Computed values

tetragonal PdNiMn2 (P4/nmm) / PBEsol (remark: not the ground state; doubtful) / MAE per atom (> 0 for easy axis) 0.016 meV atom⁻¹
tetragonal ZnPd4Co (P4/mmm) / PBEsol (remark: doubtful: differences from other cells or methods may come from unequal k-meshes, smearings or other settings) / MAE per atom (> 0 for easy axis) -0.061 meV atom⁻¹ / MCA energy density (+ easy axis, − easy plane) -0.711 MJ/m³
orthorhombic CoIrMnV (Pmmm) / PBEsol (remark: doubtful) / MAE per atom (> 0 for easy axis) -0.183 meV atom⁻¹ / MCA energy density (+ easy axis, − easy plane) -2.468 MJ/m³
tetragonal Fe2CrTiTa4 (P4/mmm) / PBEsol (remark: doubtful) / MAE per atom (> 0 for easy axis) -0.041 meV atom⁻¹ / MCA energy density (+ easy axis, − easy plane) -0.453 MJ/m³
Cr2Ru3Sn (P4/mmm) / WC (remark: doubtful) / MAE per atom (> 0 for easy axis) 0.059 meV atom⁻¹ / MCA energy density (+ easy axis, − easy plane) 0.675 MJ/m³ / orbital contribution to the magnetic moment of the most magnetic element 0.022 Bohr magnetons
FePtZnCu (I-4m2) / PBEsol (remark: doubtful) / MAE per atom (> 0 for easy axis) -0.351 meV atom⁻¹
MnRu3Al2 (P4/mmm) / LDA (remark: not the ground state; doubtful) / MAE per atom (> 0 for easy axis) -0.017 meV atom⁻¹ / MCA energy density (+ easy axis, − easy plane) -0.211 MJ/m³
tetragonal Pt2MnZr (P4/mmm) / WC (remark: doubtful) / MAE per atom (> 0 for easy axis) 0.300 meV atom⁻¹ / MCA energy density (+ easy axis, − easy plane) 3.086 MJ/m³
tetragonal ZnPt2Fe (P4/mmm), +2.4% biaxial (001) strain at constant perpendicular cell length / SOGGA (remark: doubtful) / MAE per atom (> 0 for easy axis) -0.067 meV atom⁻¹ / MCA energy density (+ easy axis, − easy plane) -0.753 MJ/m³
tetragonal Ni4PtPd2Co (P4/mmm) / PBEsol (remark: doubtful) / MAE per atom (> 0 for easy axis) 0.016 meV atom⁻¹ / MCA energy density (+ easy axis, − easy plane) 0.206 MJ/m³
MnTeS2 (R-3m), +1% biaxial strain in the (0001) plane / PBEsol (remark: doubtful) / MAE per atom (> 0 for easy axis) -0.137 meV atom⁻¹
orthorhombic Ni2PdPtFe4 (Cmmm) / PBEsol (remark: doubtful) / MAE per atom (> 0 for easy axis) -0.078 meV atom⁻¹ / MCA energy density (+ easy axis, − easy plane) -1.040 MJ/m³